First-principles data

formula	case	method	remark	result
cleavage of the Y–O bond by HF in water for the Y(OH)F(H$_2$O)-OY(OH)$_2$(H$_2$O) cluster model of Y$_2$O$_3$	3 further explicit waters, etchant at 1 mol/L, a path on which the metal first binds the new group	PBE0-D3(BJ)/SMD//B3LYP-D4	this method missed its lab check; the metal has fewer neighbors than in many solids, so may react far more easily than its film; the metal may hold too few waters; ωB97M-V's barriers on metals are below measured ones; forms with a further bridge, which can be much lower, were left out	Gibbs energy barrier at 25 °C (largest rise from the reactants or any minimum reached first) 24.4 kJ/mol; log10 of the Eyring rate per bond in s⁻¹ (25 °C, 1 mol/L of etchant) 8.5
the aqueous cleavage of the Al-O bond of Al(OH)2(H2O)-OSi(OH)3 (a cluster model of a silicate of Al) by H2PO4⁻	3 further explicit waters, etchant at 1 mol/L, an alternative to the lowest path found, a path on which the metal first binds the new group	ωB97M-V/SMD//B3LYP-D4	this method missed its lab check; the metal has fewer neighbors than in many solids, so may react far more easily than its film; the metal may hold too few waters; ωB97M-V's barriers on metals are below measured ones; forms with a further bridge, which can be much lower, were left out	Gibbs energy barrier at 25 °C (largest rise from the reactants or any minimum reached first) 43.1 kJ/mol
hydrolysis of the Si–Br bond in Si(SiH$_3$)$_3$–Br (a cluster model of halogen-etched silicon) in aqueous solution	4 further explicit waters, in pure water, an alternative to the lowest path found, direct path with no adduct	LC-ωPBE-D3(BJ)/SMD//B3LYP-D4	this method missed its lab check; rough, as a constrained structure stands in for a saddle	Gibbs energy barrier at 25 °C (largest rise from the reactants or any minimum reached first) 37.3 kJ/mol
Ge(OH)$_3$-SiH$_3$ + HF$_2$⁻ + NH$_4$⁺ reaction (aqueous, Ge-Si cleavage, SiGe cluster model)	3 further explicit waters, etchant at 1 mol/L, its parts already together, a second alternative to the lowest path found, associative path	LC-ωPBE-D3(BJ)/SMD//B3LYP-D4	this method missed its lab check; a structure keeps a stray imaginary mode; ωB97M-V's barriers for Ge and SiGe are far above those from measured etch rates	Gibbs energy barrier at 25 °C (largest rise from the reactants or any minimum reached first) 181.1 kJ/mol
the aqueous cleavage of the Ge-Ge bond of Ge(GeH3)2(OH)-GeH3 (a cluster model of germanium) by HF with H3O⁺	3 further explicit waters, etchant at 1 mol/L, its parts already together, an alternative to the lowest path found, direct path with no adduct	LC-ωPBE-D3(BJ)/SMD//B3LYP-D4	this method missed its lab check; ωB97M-V's barriers for Ge and SiGe are far above those from measured etch rates	Gibbs energy barrier at 25 °C (largest rise from the reactants or any minimum reached first) 170.7 kJ/mol
oxidation of the Ge-H bond of GeH(SiH$_3$)$_2$-H (SiGe cluster model) by peracetic acid(aq) with HF(aq)	3 further explicit waters, etchant at 1 mol/L, its parts already together, one-step oxidation	r2SCAN-D4/SMD//B3LYP-D4	this method missed its lab check; B3LYP-D4 and ωB97M-V disagree, so the saddle may be misplaced; ωB97M-V's barriers for Ge and SiGe are far above those from measured etch rates	Gibbs energy barrier at 25 °C (largest rise from the reactants or any minimum reached first) 66.2 kJ/mol; log10 of the Eyring rate per bond in s⁻¹ (25 °C, 1 mol/L of preassociated etchant) 1.2
the aqueous cleavage of the Si-C bond of SiH-CH2 at a corner of the cage Si4(CH2)6, whose other corners bear H (a cluster model of SiC) by water	3 further explicit waters, in pure water, associative path	PBE0-D3(BJ)/SMD//B3LYP-D4	this method missed its lab check	Gibbs energy barrier at 25 °C (largest rise from the reactants or any minimum reached first) 215.8 kJ/mol; log10 of the Eyring rate per bond in s⁻¹ (25 °C, in pure water) -25.0
Si–C bond cleavage in the SiC or SiCO cluster model SiF$_3$-CH$_2$SiH$_3$ by H$_3$PO$_4$ in aqueous solution	3 further explicit waters, etchant at 1 mol/L, associative path	LC-ωPBE-D3(BJ)/SMD//B3LYP-D4	this method missed its lab check	Gibbs energy barrier at 25 °C (largest rise from the reactants or any minimum reached first) 147.0 kJ/mol; log10 of the Eyring rate per bond in s⁻¹ (25 °C, 1 mol/L of etchant) -13.0
Ge–H bond oxidation in GeH(GeH$_3$)$_2$-H (germanium cluster model) by aqueous Cl$_2$	3 further explicit waters, etchant at 1 mol/L, one-step oxidation	PBE0-D3(BJ)/SMD//B3LYP-D4	this method missed its lab check; rough, as its top isn't a saddle; ωB97M-V's barriers for Ge and SiGe are far above those from measured etch rates	Gibbs energy barrier at 25 °C (largest rise from the reactants or any minimum reached first) 24.2 kJ/mol; log10 of the Eyring rate per bond in s⁻¹ (25 °C, 1 mol/L of etchant) 8.6
H$_3$PO$_4$-aided hydrolysis (aq) of Si-O in SiF$_2$-O, ring SiF$_2$O(SiH$_2$O), strained SiO$_2$ cluster model	3 further explicit waters, etchant at 1 mol/L, an alternative to the lowest path found, associative path	LC-ωPBE-D3(BJ)/SMD//B3LYP-D4	this method missed its lab check; rough, as a constrained structure stands in for a saddle	Gibbs energy barrier at 25 °C (largest rise from the reactants or any minimum reached first) 28.3 kJ/mol
wet-chemical scission of the hafnium silicate model compound Hf(OSiH$_3$)$_2$(OH)–OSiH$_3$ at its Hf–O linkage by HF combined with H$_3$O⁺ in aqueous medium	3 further explicit waters, etchant at 1 mol/L, its parts already together, a path on which the metal first binds the new group	r2SCAN-D4/SMD//B3LYP-D4	this method missed its lab check; the metal has fewer neighbors than in many solids, so may react far more easily than its film; the metal may hold too few waters; ωB97M-V's barriers on metals are below measured ones; forms with a further bridge, which can be much lower, were left out	Gibbs energy barrier at 25 °C (largest rise from the reactants or any minimum reached first, even off the path) 33.1 kJ/mol; log10 of the Eyring rate per bond in s⁻¹ (25 °C, 1 mol/L of preassociated etchant) 7.0
neutral aqueous hydrolysis of InCl$_2$(H$_2$O)–NHIn(OH)$_2$(H$_2$O) (a cluster mimicking InN) at the In–N bond	3 further explicit waters, in pure water, hydrolysis	ωB97M-V/C-PCM//B3LYP-D4	this method missed its lab check; the metal has fewer neighbors than in many solids, so may react far more easily than its film; the metal may hold too few waters; ωB97M-V's barriers on metals are below measured ones; forms with a further bridge, which can be much lower, were left out	Gibbs energy barrier at 25 °C (largest rise from the reactants or any minimum reached first) 57.6 kJ/mol; log10 of the Eyring rate per bond in s⁻¹ (25 °C, in pure water) 2.7